At the HSE06 on r2SCAN+rVV10 geometries level, AlN (wurtzite), Sc content 50% of cation sites ((0001) film, in-plane biaxial strain +2%, a single quasi-random Al24Sc24N48 configuration, best (lowest) unconstrained path found for reversing P in 48 f.u.) (remark: not checked against measurements) shows a transition-state energy for polarization switching, relative to the initial polar state of 10.4 meV per formula unit.

According to r2SCAN+rVV10, Hf0.5Zr0.5O2 (polar orthorhombic Pca2₁) doped with La on 6.25% of the cation sublattice and charge-balanced by vacancies on 1.56% of O sites ((001) layer under equibiaxial strain of 0%, one Hf15Zr15La2O63 special quasi-random cell, domain-wall-free switching through Pbcm with oxygen displaced across the cation layers) (remark: not checked against measurements) has a transition-state energy for polarization switching, relative to the initial polar state of 139.2 meV per formula unit, an end-point energy difference of the switching path (final minus initial) at fixed dopant arrangement of 5.5 meV per formula unit and a spontaneous polarization Ps (half the switched charge along c) of 65.6 μC/cm2.

At the DFT-PBEsol level, Ta,N-codoped polar orthorhombic HfO2 (Pca2₁) with Ta on 12.5% of cation sites and N on 6.25% of anion sites (stress-free, one Hf28Ta4O60N4 SQS, most favourable unconstrained ferroelectric reversal path identified in a cell of 32 f.u.) (remark: not checked against measurements) shows a transition-state energy for polarization switching, relative to the initial polar state of 58.7 meV per formula unit.

According to DFT-r2SCAN, polar orthorhombic (Pca21) Hf0.5Zr0.5O2 with Ce on 6.25% of the cation sites ((111) film at 0% biaxial strain, one quasi-random Hf15Zr15Ce2O64 cell, uniform polarization reversal with the polar and spacer layers swapping roles) (remark: not checked against measurements) has a transition-state energy for polarization switching, relative to the initial polar state of 50.6 meV per formula unit, an end-point energy difference of the switching path (final minus initial) at fixed dopant arrangement of -0.3 meV per formula unit and a spontaneous polarization Ps (half the switched charge along c) of 49.2 μC/cm2.

According to HSE06 on r2SCAN+rVV10 geometries, wurtzite ZnO with Mg on 8.33% of the cation sites (stress-free, one quasi-random Zn44Mg4O48 cell, uniform polarization reversal through the layered hexagonal structure) (remark: not checked against measurements) has a transition-state energy for polarization switching, relative to the initial polar state of 116.0 meV per formula unit.

According to HSE06 on r2SCAN+rVV10 geometries, wurtzite GaN with Mg on 4.17% of the cation sites and O on 4.17% of the anion sites (stress-free, one quasi-random Ga46Mg2N46O2 cell, uniform polarization reversal through the layered hexagonal structure) (remark: not checked against measurements) has a transition-state energy for polarization switching, relative to the initial polar state of 447.0 meV per formula unit.

According to HSE06 on r2SCAN+rVV10 geometries, Pca2₁ HfO2 with 6.25% Si on the cation sites ((111) film, in-plane biaxial strain +2%, a single quasi-random Hf30Si2O64 configuration, best (lowest) unconstrained path found for reversing P in 32 f.u.) (remark: not checked against measurements; the polar phase is strongly distorted; the path passes a structure below both polar states) has a transition-state energy for polarization switching, relative to the initial polar state of 4.1 meV per formula unit.

At the DFT-PBEsol level, o-Hf0.5Zr0.5O2 (Pca2₁, polar) (zero stress, single Hf16Zr16O64 SQS, homogeneous polarization switching via the tetragonal phase) (remark: not checked against measurements) shows a transition-state energy for polarization switching, relative to the initial polar state of 59.2 meV per formula unit and a spontaneous polarization Ps (half the switched charge along c) of 54.5 μC/cm2.

At the DFT-PBEsol level, polar o-HfO2 with 6.25% of the cations replaced by Sr, placed by filling adjacent cation planes normal to its b axis in turn, and 3.12% of the O sites vacant for compensation (Hf30Sr2O62 cell at zero stress, coherent polarization reversal via the tetragonal structure) (remark: not checked against measurements; the tetragonal structure is no minimum here, so the path may pass by others) shows a transition-state energy for polarization switching, relative to the initial polar state of 91.8 meV per formula unit, an end-point energy difference of the switching path (final minus initial) at fixed dopant arrangement of 39.8 meV per formula unit and a spontaneous polarization Ps (half the switched charge along c) of 44.4 μC/cm2.

At the r2SCAN+rVV10 level, polar orthorhombic (Pca21) Hf0.5Zr0.5O2 with Lu on 3.12% of the cation sites and Ta on 3.12% of the cation sites (stress-free, one Hf15Zr15LuTaO64 SQS, most favourable unconstrained ferroelectric reversal path identified in a cell of 32 f.u.) (remark: not checked against measurements) shows a transition-state energy for polarization switching, relative to the initial polar state of 54.5 meV per formula unit.

According to HSE06 on r2SCAN+rVV10 geometries, wurtzite-type AlN with magnesium substituted on 25% and molybdenum on 8.33% of the cation sites (stress-free, one Al32Mg12Mo4N48 SQS, most favourable unconstrained ferroelectric reversal path identified in a cell of 48 f.u.) (remark: not checked against measurements; may be too low) has a transition-state energy for polarization switching, relative to the initial polar state of 73.8 meV per formula unit.

According to HSE06 on r2SCAN+rVV10 geometries, Hf0.5Zr0.5O2 (polar orthorhombic Pca2₁) doped with Y on 12.5% of the cation sublattice and charge-balanced by vacancies on 3.12% of O sites (stress-free, one Hf14Zr14Y4O62 SQS, most favourable unconstrained ferroelectric reversal path identified in a cell of 32 f.u.) (remark: not checked against measurements) has a transition-state energy for polarization switching, relative to the initial polar state of 66.8 meV per formula unit.

According to HSE06 on r2SCAN+rVV10 geometries, ZrO2 (polar orthorhombic Pca2₁) doped with Sm on 6.25% of the cation sublattice and charge-balanced by vacancies on 1.56% of O sites (stress-free, one Zr30Sm2O63 SQS, most favourable unconstrained ferroelectric reversal path identified in a cell of 32 f.u.) (remark: not checked against measurements) has a transition-state energy for polarization switching, relative to the initial polar state of 26.8 meV per formula unit.

According to r2SCAN+rVV10, Sn-doped polar orthorhombic (Pca2_1) HfO2 with Sn on 3.12% of the cation sites and uncompensated vacancies on 1.56% of the O sites (zero stress, single Hf31SnO63 SQS, homogeneous polarization switching via the tetragonal phase) (remark: not checked against measurements) has a transition-state energy for polarization switching, relative to the initial polar state of 76.1 meV per formula unit, an end-point energy difference of the switching path (final minus initial) at fixed dopant arrangement of 29.6 meV per formula unit and a spontaneous polarization Ps (half the switched charge along c) of 49.9 μC/cm2.

According to DFT-r2SCAN, GaN (wurtzite), In content 33.3% of cation sites ((0001) film, in-plane biaxial strain -3%, a single quasi-random Ga32In16N48 configuration, best (lowest) unconstrained path found for reversing P in 48 f.u.) (remark: not checked against measurements) has a transition-state energy for polarization switching, relative to the initial polar state of 111.7 meV per formula unit.

According to DFT-r2SCAN, AlN (wurtzite), Lu content 8.33% of cation sites (ε = 0% (biaxial), (0001) film, Al44Lu4N48 SQS supercell, collective wurtzite-to-wurtzite inversion via the layered-hexagonal geometry) (remark: not checked against measurements) has a transition-state energy for polarization switching, relative to the initial polar state of 407.2 meV per formula unit, an end-point energy difference of the switching path (final minus initial) at fixed dopant arrangement of 0.3 meV per formula unit and a spontaneous polarization Ps (half the switched charge along c) of 128.0 μC/cm2.

According to HSE06 on r2SCAN+rVV10 geometries, Pca2₁ HfO2 with 18.8% Ce on the cation sites (cell relaxed to zero stress, single Hf26Ce6O64 SQS, all units switched together through Pbcm, oxygen penetrating the cation planes) (remark: not checked against measurements) has a transition-state energy for polarization switching, relative to the initial polar state of 176.0 meV per formula unit.

At the DFT (LDA) level, Pca2₁ Hf0.5Zr0.5O2 with 3.12% Te on the cation sites (mechanically free, single SQS configuration Zr16Hf15TeO64, uniform polarization flip, spacer layers turn polar and polar layers turn into spacers) (remark: not checked against measurements; the band's highest image may be no saddle; another path to the same state is lower) shows a transition-state energy for polarization switching, relative to the initial polar state of 144.8 meV per formula unit.

According to DFT (LDA), Pca2₁ ZrO2 with 6.25% Ce on the cation sites (uniform switching through the tetragonal structure, (001) film, ε_biax = -1%, one quasirandom Zr30Ce2O64 cell) (remark: not checked against measurements) has a transition-state energy for polarization switching, relative to the initial polar state of 27.0 meV per formula unit, an end-point energy difference of the switching path (final minus initial) at fixed dopant arrangement of 2.6 meV per formula unit and a spontaneous polarization Ps (half the switched charge along c) of 55.5 μC/cm2.

At the r2SCAN+rVV10 level, AlN (wurtzite), Gd content 16.7% of cation sites ((0001) film, in-plane biaxial strain -3%, a single quasi-random Al40Gd8N48 configuration, best (lowest) unconstrained path found for reversing P in 48 f.u.) (remark: not checked against measurements) shows a transition-state energy for polarization switching, relative to the initial polar state of 64.1 meV per formula unit.

At the DFT-PBEsol level, GaN (wurtzite), B content 25% of cation sites (zero pressure, single Ga36B12N48 SQS realization, uniform (no nucleation or domain walls) switching through the layered hexagonal structure) (remark: not checked against measurements) shows a transition-state energy for polarization switching, relative to the initial polar state of 356.0 meV per formula unit and an end-point energy difference of the switching path (final minus initial) at fixed dopant arrangement of -0.4 meV per formula unit.

At the DFT-PBEsol level, HfO2 (polar orthorhombic Pca2₁) doped with Gd on 6.25% of the cation sublattice and charge-balanced by vacancies on 1.56% of O sites (cell relaxed to zero stress, single Hf30Gd2O63 SQS, all units switched together through Pbcm, oxygen penetrating the cation planes) (remark: not checked against measurements) shows a transition-state energy for polarization switching, relative to the initial polar state of 160.5 meV per formula unit, an end-point energy difference of the switching path (final minus initial) at fixed dopant arrangement of 3.4 meV per formula unit and a spontaneous polarization Ps (half the switched charge along c) of 66.9 μC/cm2.

According to r2SCAN+rVV10, ZrO2 (polar orthorhombic Pca2₁) doped with Mg on 3.12% of the cation sublattice and charge-balanced by vacancies on 1.56% of O sites (film orientation (111), biaxial strain +2%, one Zr31MgO63 SQS, switching path: uniform, polar ↔ spacer layer swap) (remark: not checked against measurements) has a transition-state energy for polarization switching, relative to the initial polar state of 29.0 meV per formula unit, an end-point energy difference of the switching path (final minus initial) at fixed dopant arrangement of 13.5 meV per formula unit, a spontaneous polarization Ps (half the switched charge along c) of 43.9 μC/cm2 and a projection of the spontaneous electric polarisation onto the film normal of 25.0 μC/cm2.

At the DFT-PBEsol level, HfO2 (polar orthorhombic Pca2₁) doped with Ba on 3.12% of the cation sublattice and charge-balanced by vacancies on 1.56% of O sites (film orientation (001), biaxial strain +2%, one Hf31BaO63 SQS, switching path: uniform, polar ↔ spacer layer swap) (remark: not checked against measurements) shows a transition-state energy for polarization switching, relative to the initial polar state of 21.1 meV per formula unit, an end-point energy difference of the switching path (final minus initial) at fixed dopant arrangement of 17.4 meV per formula unit and a spontaneous polarization Ps (half the switched charge along c) of 42.1 μC/cm2.